Simulation summary

Crystal  System  Theory  Remark  Result
amorphous In-Ga-Zn oxide (In:Ga:Zn = 10:1:1)  O atom (bonded to 3 In; 3.05 Å from the defect) at an O vacancy holding one H (charge +1; as H on metal; the missing O was bonded to 3 In and 1 Ga; nearest metals Ga at 1.9 Å, In at 2.3 Å, In at 2.5 Å, In at 2.8 Å and In at 3.5 Å)  LAK on r2SCAN geometries  such values missed their lab check; a learned potential made the glass  oxygen-17 quadrupolar coupling C_Q 5.65 MHz
an O vacancy with added H near the interface of Al2O3 on GaN(0001)  2.7 Å into the amorphous Al2O3 from interface 1, the Ga face, (0001), of GaN against Al2O3  DFT-HSE06  one site in one model  M_tot (spin) for charge state 0 1 Bohr magnetons; d(H–Al), shortest bond of the H atom, q = 0 1.692 Å; IAO charge of the H atom, charge state 0 -0.24 e; largest Hirshfeld-projected spin on any one atom, an Al atom, charge state 0 0.42 Bohr magnetons
decomposition of surface-bound HCOOH to surface-bound COOH and H on Ru(0001) with 11.8 coadsorbed F atoms per nm²  slab area 1.02 × 10⁻¹⁴ cm² per cell  optB88-vdW//rev-vdW-DF2  the same calculation in rev-vdW-DF2 missed its lab check on clean surfaces' barriers; any barrier to entering the layer is left out  transition-state energy relative to the gas-phase reactant 0.31 eV
beta-Si3N4  substitutional Pd on the Si site, charge +1, spin 1/2, about Cs symmetry, nucleus: N with 2 Si at 1.75 Å and 1 Pd at 1.98 Å, 1.98 Å from the atom with the most spin  PBEsol on HSE06 geometries  -  isotropic ¹⁴N hfcc 3.56 MHz; ¹⁴N anisotropic hyperfine constant b (A∥ = a + 2b) 8.32 MHz; CQ(¹⁴N) 3.42 MHz; Voronoi atomic spin population ρ 0.155 electrons